Compound & Symmetry & System & Functional & Remark & Result \\
\hline
HfAl$_3$ & I4/mmm & unsupported Ø 0.79 nm nanowire with [110] axial orientation, made, D022 structure, 16 atoms per repeat, as Al12Hf4 & r²SCAN & magnetic here, unlike the bulk, perhaps spuriously; another spin state competes & highest atom-resolved magnetic moment 0.08 Bohr magnetons; algebraically smallest magnetic moment on any atom (largest moment defined as positive) 0.00 Bohr magnetons; sum of local magnetic moments per 16-atom cell 0.20 Bohr magnetons \\
Ta$_2$N (tantalum heminitride) & P-3m1 & free-standing (10-10) slab, 1.24 nm thick,, 14 atomic layers, both faces Ta-terminated and cut 0.89 Å above the next Ta layer & RPBE on rescaled r²SCAN geometries & functionals differ widely on its moments & highest atom-resolved magnetic moment 0.00 Bohr magnetons \\
Ru & P63/mmc & free-standing 0.68 nm thick (11-20) film, 5 atomic layers, with 5 H atoms/nm² adsorbed in an ordered layer on the top face & RPBE on rescaled r²SCAN geometries & functionals differ widely on its moments & highest atom-resolved magnetic moment 0.58 Bohr magnetons; algebraically smallest magnetic moment on any atom (largest moment defined as positive) -0.44 Bohr magnetons; sum of local magnetic moments per 11-atom cell 0.30 Bohr magnetons \\
ScAl$_2$ & Fd-3m & unsupported Ø 1.19 nm nanowire with [110] axial orientation, made, 33 atoms per repeat, as Al22Sc11 & r²SCAN & magnetic here, unlike the bulk, perhaps spuriously & highest atom-resolved magnetic moment 0.54 Bohr magnetons; algebraically smallest magnetic moment on any atom (largest moment defined as positive) -0.01 Bohr magnetons; sum of local magnetic moments per 33-atom cell 3.74 Bohr magnetons \\
MoSi2 & I4/mmm & free-standing 0.59 nm thick (101) film, 6 atomic layers, both faces Si-terminated and cut 0.99 Å above the next Mo layer, with 7.4 N atoms/nm² adsorbed in an ordered layer on the top face & RPBE on rescaled r²SCAN geometries & partly reconstructed from the ideal cut; functionals differ widely on its moments & highest atom-resolved magnetic moment 0.00 Bohr magnetons \\
Ti & P63/mmc & free-standing 3.01 nm thick (0001) film, 13 atomic layers & r²SCAN & magnetic here, unlike the bulk, perhaps spuriously; functionals differ widely on its moments & highest atom-resolved magnetic moment 0.91 Bohr magnetons; algebraically smallest magnetic moment on any atom (largest moment defined as positive) -0.27 Bohr magnetons; sum of local magnetic moments per 13-atom cell 1.38 Bohr magnetons \\
VSi$_2$ (vanadium disilicide) & P6$_2$22 & free-standing (0001) slab, 1.05 nm thick,, 5 atomic layers & PBEsol on rescaled r²SCAN geometries & - & highest atom-resolved magnetic moment 1.05 Bohr magnetons; algebraically smallest magnetic moment on any atom (largest moment defined as positive) -0.01 Bohr magnetons; sum of local magnetic moments per 15-atom cell 2.39 Bohr magnetons \\